Calculated properties

Hf2SnN in P63/mmc, on the lattice of Ti2SnN by HSE12s → density of states within about 0.2 eV of the Fermi level 0.283 states/eV per atom
tetragonal VZrCN in No. 109, on the lattice of VNbCN by GGA-PBEsol → density of states within about 0.2 eV of the Fermi level 0.541 states/eV per atom